Computed values

1. MgCa4Te5 (11-20) (#166), 4.4 Å thick film: LDA electron affinity 2.96 eV
2. Au2Ca5 (#15): r2SCAN energy of formation -0.57 eV/atom
3. Ti2Ga2O7 (#14): r2SCAN volume 12.5 Å³/atom
4. MoNb2Si (#131): PBEsol+DMFT largest lasting moment of a d shell in the paramagnet 0.071 μB, largest instantaneous moment of a d shell 1.754 μB, mass enhancement of the quasiparticles 1.097
5. In4Ga3Sb7 (R3), neutral Sb vacancy (site 1 of 3), 28-atom cell: r2SCAN (remark: doubtful) net spin moment of the cell 0.250 μB, largest spin moment on one atom 0.044 μB
6. Cs2MgMnF6 (P4/mmm): SevenNet-0+D3(BJ) (machine-learned potential) volume 15.9 Å³/atom
7. Pd3Co4 (100) (#71), 5.2 Å thick film: PBEsol mean distance to the nearest neighbour 2.446 Å, distance between the film's outermost nuclei 4.220 Å, shortest distance between two atoms 2.359 Å
8. ZnCdS2 (110) (#31), 10.2 Å thick film: N12-SX calculated smallest direct gap 2.926 eV
9. Pd5ScSi (#123), In-for-Si substitution (In_{Si}), 1 out of 4: BEEF-vdW density of states within about 0.4 eV of the Fermi level 0.260 states/eV per atom
10. Ga5AlSb6 (Pm), neutral Al-on-Ga antisite (site 4 of 5), 24-atom cell, from the pure elements: r2SCAN defect formation energy -0.06 eV
11. Ag2AsSe3 (010) (#44), 6.0 Å thick film: HSE06 (remark: doubtful: it includes the strain energy of another functional's geometry) surface energy 0.17 J/m2
12. Co5Pt2Ni (R3m), Cu substituting for Co (site 3 of 5), 20% Cu: PBEsol density of states within about 0.4 eV of the Fermi level 1.117 states/eV per atom, spin polarisation near the Fermi level -59.48 %, net spin moment of the cell 7.966 μB, largest spin moment on one atom 1.810 μB
13. CrSCl (#59), 2D form, thickness of 2 layers: vdW-DF largest spin moment on one atom 3.098 μB
14. Ga4ZnMgSe6Te2 (#5): LDA mean electron mass 0.13 m_e
15. Ca3Pd7Ag2 (C2/m): HSE06 density of states within about 0.4 eV of the Fermi level 0.282 states/eV per atom
16. TlBeBr3 (001) (#12), 16.3 Å thick film: LDA electron affinity 3.19 eV
17. BaLi2As2 (100) (#139), 9.0 Å thick film: HSE03 ionization energy 2.89 eV
18. NiLaAs2 (100) (#129), 9.9 Å thick film: r2SCAN surface energy 0.95 J/m2
19. Ag2CdSnTe3Se (Cm): r2SCAN onset of strong absorption (10 per μm) 1.315 eV, reflectance at 589 nm 25.66 %, refractive index at 589 nm 2.782, extinction coefficient at 589 nm 0.816, refractive index at 193 nm 1.643, extinction coefficient at 193 nm 1.967
20. Y7TaIr6Au2 (I4/mmm), middle pair: r2SCAN density of states within about 0.4 eV of the Fermi level 0.558 states/eV per atom
21. LiCl, (110) surface slab, ca. 12 Å thick: PBEsol ionization energy 5.89 eV
22. ZrYBa2O6 (#12), S-for-O substitution (S_{O}) (5-fold site), 1 out of 18: AM05 (remark: doubtful: it includes the strain energy of another functional's geometry) substitution energy 2.85 eV
23. NiCl2 (P63mc), sheet, 3 layers: HISS net moment 0.67 μB/atom
24. CuWTa2 (110) (#123), 11.5 Å thick film: HSE06 work function 4.90 eV